{"compound": "ZrO₂", "space_group": "Pnma", "system": "(010)-oriented surface, film thickness 5.1 Å", "lab value": "ZrO2 (monoclinic, P21/c): mean surface energy = 2.9 J/m² (surface enthalpy, hydrated surface, averaged over facets, calorimetry on nanoparticles)", "method": "DFT (PBEsol)", "surface energy σ [J m⁻²]": 1.7}
{"compound": "AlSb", "space_group": "F-43m", "system": "(110) surface, 13.2 Å film", "method": "DFT (PBE)", "surface energy σ [J m⁻²]": 0.5}
{"compound": "Li₄SiGeO₆", "space_group": "Cm", "system": "(010)-oriented surface, film thickness 9.5 Å", "method": "MACE-MPA-0 (machine-learned potential)", "surface energy σ [J m⁻²]": 0.6}
{"compound": "CuCo₂", "space_group": "I4/mmm", "system": "(100)-oriented surface, film thickness 5.1 Å", "method": "DFT (PBE)", "surface energy σ [J m⁻²]": 2.0}
{"compound": "FeCuSrO₃", "space_group": "Amm2", "system": "(010)-oriented surface, film thickness 7.9 Å", "method": "DFT (PBEsol)", "surface energy σ [J m⁻²]": 0.7}
{"compound": "3R-InCuO₂", "system": "(11-20)-oriented surface, film thickness 9.9 Å", "method": "PET-MAD-S 1.6 (machine-learned potential)", "surface energy σ [J m⁻²]": 1.1}
{"compound": "TiHfN", "space_group": "Pmn2₁", "system": "(100)-oriented surface, film thickness 7.8 Å", "method": "DFT (PBEsol)", "surface energy σ [J m⁻²]": 2.7}
{"compound": "orthorhombic RuB₂", "system": "(100)-oriented surface, film thickness 7.1 Å", "method": "DFT (r2SCAN)", "surface energy σ [J m⁻²]": 2.7}
{"compound": "B19 TiPt", "space_group": "Pmma", "system": "(100) surface, 11.4 Å film", "method": "DFT (r2SCAN)", "remark": "doubtful: it includes the strain energy of another functional's geometry", "surface energy σ [J m⁻²]": 1.9}
{"compound": "β-Ga2O3", "space_group": "C2/m", "system": "(100) surface, 12.1 Å film", "method": "DFT (PBE)", "surface energy σ [J m⁻²]": 0.5}
{"compound": "SnBaS₂", "space_group": "P2₁/c", "system": "(010)-oriented surface, film thickness 18.0 Å", "method": "DFT (PBEsol)", "surface energy σ [J m⁻²]": 0.2}
{"compound": "hcp Co", "space_group": "P63/mmc", "system": "(10-10) surface, 13.0 Å film", "lab value": "Co (β (HCP), P63/mmc): mean surface energy = 2.1 J/m²", "method": "SevenNet-l3i5 (machine-learned potential)", "surface energy σ [J m⁻²]": 2.0}
{"compound": "Cd₂PCl", "space_group": "R3m", "system": "(11-20)-oriented surface, film thickness 8.6 Å", "method": "DFT (r2SCAN)", "remark": "doubtful: it includes the strain energy of another functional's geometry", "surface energy σ [J m⁻²]": 0.2}
{"compound": "Zn₃CuAg", "space_group": "P3m1", "system": "(11-20)-oriented surface, film thickness 8.5 Å", "method": "DFT (PBE)", "surface energy σ [J m⁻²]": 0.8}
{"compound": "IrCoHfSi₂", "space_group": "Cmme", "system": "(110)-oriented surface, film thickness 7.1 Å", "method": "SevenNet-0 (machine-learned potential)", "surface energy σ [J m⁻²]": 1.7}
{"compound": "Li3AlGa2O6", "space_group": "C2/m", "system": "(100) surface, 12.6 Å film", "method": "MACE-MPA-0 (machine-learned potential)", "surface energy σ [J m⁻²]": 1.8}